Computed values

Task: estimate the WC result for the (11-20) surface of Au3AgZn4 (R-3m) (11.0 Å film) (remark: doubtful).
Answer: N(E) within ~0.2 eV of EF 0.324 states/eV per atom

Q: What does r2SCAN give for a (11-20)-oriented NbAlC2 surface (R-3m) (film 7.8 angstroms in thickness)?
A: The work function φ is 4.61 eV.

Task: estimate the r2SCAN result for a neutral Mg-on-Ge antisite in YbMgGe (Pnma) (24-atom cell) (remark: doubtful).
Answer: N(E) within ~0.4 eV of EF 4.248 states/eV per atom

Q: What does r2SCAN give for Mo9Ta3W4 (Pm-3m)?
A: The N(E) within ~0.4 eV of EF is 0.423 states/eV per atom and the mixing energy relative to WMo3 and WTa3 in the Fm-3m structure is -101.1 meV/atom.

Q: What does PBEsol give for a (311)-oriented L12 Pd3Ti surface (Pm-3m) (film 7.0 angstroms in thickness)?
A: The N(E) within ~0.2 eV of EF is 0.597 states/eV per atom.

Task: estimate the r2SCAN result for a (110)-oriented SnRu2Mn surface (Fm-3m) (film 6.5 angstroms in thickness) (remark: not the ground state).
Answer: work function φ 4.39 eV

Task: estimate the r²SCAN+SOC result for the neutral point defect Ga_Rh in Ga4RhIr2 (I4/mmm) (28-atom supercell, referenced to the pure elements) (remark: doubtful: it includes the strain energy of another functional's geometry).
Answer: formation energy 2.56 eV

Task: estimate the SOGGA result for the point defect Hf_In (next to 2 As and 2 Sb) in GaIn3As3Sb (Pm) (substitution level 1/12) (remark: doubtful).
Answer: substitutional energy 0.51 eV

Q: What does PET-OMat-S (machine-learned potential) give for In5GeSe2S2 (C2/m)?
A: The V/N is 24.3 Å^3/atom.

Q: What does r²SCAN+D3(BJ)-ATM give for a (11-20)-oriented Sc2MgN surface (P63/mmc) (film 4.8 angstroms in thickness)?
A: The work function φ is 3.23 eV.

Q: What does LDA give for Ga3Ba2Si (Fmmm)?
A: The N(E) within ~0.4 eV of EF is 0.521 states/eV per atom.

Q: What does r2SCAN give for WLiNa2O3F3 (R3)?
A: The V/N is 12.2 Å^3/atom.

Q: What does LDA give for a neutral Ni-on-Ag antisite in NiAgAl2 (P4/mmm) (32-atom cell, from the pure elements) (remark: doubtful: it includes the strain energy of another functional's geometry)?
A: The formation energy is -0.34 eV.

Task: estimate the r²SCAN+D3(BJ)-ATM result for Ca3PdZn8 (C2/m).
Answer: N(E) within ~0.4 eV of EF 0.391 states/eV per atom

Q: What does PBEsol give for Y3LaS6 (P21/m)?
A: The ΔEf is -2.19 eV per atom.

Task: estimate the PBEsol+U result for In substituting for Si in Cu2MnSiS4 (I-42m) (1 in 5).
Answer: net spin magnetisation per cell 24 μB and highest spin moment of any atom 4.524 μB

Task: estimate the HSE06 result for the point defect Ag_Cd (site 2 of 2) in BiAlCd2O6 (R3) (substitution level 1/8) (remark: doubtful).
Answer: theoretical largest energy gap near the Fermi level 1.169 eV

Q: What does HSEsol give for CrGeO4 (I41md)?
A: The highest spin moment of any atom is 1.881 μB.

Q: What does r²SCAN+SOC give for RuTa2 (I4/mmm)?
A: The V/N is 16.5 Å^3/atom.

Task: estimate the PBEsol result for Ni5HfSc4 (P4/mmm).
Answer: bulk modulus B 124 GPa

Q: What does vdW-DF3-opt2 give for a (100)-oriented Zr3CP surface (Cmcm) (film 5.2 angstroms in thickness)?
A: The N(E) within ~0.2 eV of EF is 0.821 states/eV per atom.

Q: What does PBEsol+DMFT give for the neutral point defect V_O (6-fold site) in RuPbBa2O6 (I4/m) (30-atom supercell)?
A: The highest long-lived on-site d-electron moment in the paramagnetic (PM) phase is 2.481 μB and the maximum instantaneous local moment of a d shell is 2.784 μB.

Task: estimate the HSE06 result for BiSrO3 (C2/m).
Answer: average distance d_avg from Sr to the 5 nearest atoms 2.576 angstrom

Task: estimate the r2SCAN result for MoYN3 (Ama2).
Answer: theoretical minimum vertical band gap 1.601 eV